Calculated properties

Calculations on rhombohedral Pt-Pd-Ni compound Pt3Pd2Ni2 in R3m (with the lattice vectors of Co3Pd2Ni2) with GGA-PBE yield a density of states within about 0.2 eV of the Fermi level of 1.383 states/eV per atom, a spin polarisation near the Fermi level of -39.46 % and a largest spin moment on one atom of 0.788 μB.
With PET-MAD-S 1.6 (machine-learned potential), we obtain for orthorhombic Pt-Ag-Zn compound Pt2AgZn in Pmmm (biaxially strained by +2% in the (100) plane, cell otherwise fixed) an energy relative to the unstrained cell of 12.68 meV/atom and a mean in-plane stress, positive in tension of 6.236 GPa.